{"formula": "dissociation of adsorbed CoHCl into adsorbed CoCl and H on Co(0001)", "xc": "rev-vdW-DF2", "remark": "this method missed its lab check", "forward barrier Ea,fwd, referenced to the adsorbed reactant [eV]": 0.20}
{"formula": "aqueous cleavage of the Si-H bond of Si(OSiH3)3-H (a cluster model of silicon's native oxide) by water", "case": "3 further explicit waters, in pure water, associative path", "xc": "ωB97M-V/SMD//B3LYP-D4", "remark": "this method missed its lab check", "Gibbs free energy of association of the separated reactants into the reactant complex at 25 °C [kJ/mol]": 26.5, "Gibbs free energy of the first transition state (Si-O bond formation and 2 H transfers) relative to the separated reactants at 25 °C [kJ/mol]": 90.1, "relative Gibbs energy of the intermediate adduct (25 °C, separated reactants taken as zero) [kJ/mol]": 80.4, "G_rel of the second TS (Si–H bond rupture with H transfer, 25 °C, zero at the isolated reactants) [kJ/mol]": 112.4, "ΔG of the product complex vs. separated reactants (25 °C) [kJ/mol]": -66.3}
{"formula": "gaseous GeH(OMe)3", "case": "name: trimethoxygermane", "xc": "binary-encounter-Bethe (BEB) theory on Hartree-Fock orbitals with an ωB97M-V threshold", "remark": "not checked against measurements", "total ionization cross section at an incident electron energy of 12 eV [Å²]": 0.161, "total ionization cross section at an incident electron energy of 15 eV [Å²]": 1.15, "total ionization cross section at an incident electron energy of 20 eV [Å²]": 3.99, "total ionization cross section at an incident electron energy of 30 eV [Å²]": 9.12, "total ionization cross section at an incident electron energy of 50 eV [Å²]": 13.9, "total ionization cross section at an incident electron energy of 70 eV [Å²]": 15.3}
{"formula": "gas-phase protonolysis TS for TaCl5 + H2O2 → Ta(OOH)Cl4 + HCl", "case": "singlet path", "xc": "ωB97X-D3(BJ)", "bond-forming H···Cl distance [Å]": 1.42, "Mayer bond order of the forming H-Cl bond": 0.68}
{"formula": "reaction FeOCl2(g) → FeOCl(g) + Cl(g)", "xc": "B2GP-PLYP-D3(BJ)//ωB97X-D3(BJ)", "remark": "not checked against measurements; the double hybrid and the other functionals disagree; spin-contaminated; a ground state's spin is unsure", "bond dissociation energy D_0 [eV]": 1.29}
{"formula": "amorphous SiO2 with 4.1 OH per nm²", "case": "reaction O-[C4H12NSi]* + CoCp2 → O-Co(C5H5)* + [C4H12NSi]C5H5 (CoCp2 = bis(cyclopentadienyl)cobalt) at a full inhibitor layer of bis(dimethylamino)dimethylsilane (bound by SiMe2(NMe2)2 + H* → SiC4H12N* + C2H7N; 2.1 per nm²), less one molecule per cell,, 1.45 nm² cell, gas at 10 Pa", "xc": "transition-state theory on r2SCAN+rVV10", "remark": "not checked against measurements; from a constrained structure, not a true saddle; one patch of a glass that a learned potential made; the final products' energy is unknown; the reference layer relaxed to a lower form; the slab has a lower form; with estimated vibrations", "common logarithm of the net per-site reaction rate in s⁻¹ at 150 °C, competition from other reactions ignored": -33.3, "common logarithm of the net per-site reaction rate in s⁻¹ at 250 °C, competition from other reactions ignored": -27.1, "common logarithm of the net per-site reaction rate in s⁻¹ at 350 °C, competition from other reactions ignored": -22.9}
{"formula": "gaseous AuMe(CNMe)", "case": "name: methyl(methyl isocyanide)gold", "xc": "ωB97M-V//ωB97X-D3(BJ)", "C 2p AO contribution to the excess-electron MO (optimized anion) [%]": 66, "N 2p AO contribution to the excess-electron MO (optimized anion) [%]": 10, "Au 5d AO contribution to the excess-electron MO (optimized anion) [%]": 5, "C 2s AO contribution to the excess-electron MO (optimized anion) [%]": 4, "fraction of the relaxed anion's excess-electron orbital outside the occupied free-atom shells [%]": 6, "root-mean-square radius of the excess electron's orbital at the optimized anion geometry [Å]": 2.1}
{"formula": "a-InGaO (In:Ga = 1:1)", "case": "O atom (of a hydroxyl; neighbours Ga at 2.13 Å (which has 5 O), In at 2.24 Å (5 O), In at 2.36 Å (6 O), In at 2.57 Å (6 O); H at 1.011 Å; 1.01 Å from the defect) at interstitial H (charge -1; as a hydroxyl; nearest metals Ga at 2.5 Å, In at 2.6 Å, In at 2.8 Å, In at 2.9 Å and In at 3.0 Å)", "xc": "DFT-r2SCAN", "remark": "not checked against measurements; a learned potential made the glass; metals trap two of the electrons, and in HSE06 such forms are almost never as stable as charge +1; includes a lasting rearrangement of the glass; without the cell's charged background, about 0.2 eV higher per unit of positive charge; with the core hole its sign may differ", "ΔEB(O 1s, initial state) with respect to the pristine-film O average [eV]": 0.24, "initial-state oxygen 1s core-electron binding energy minus that of the same atom without the defect [eV]": 0.57}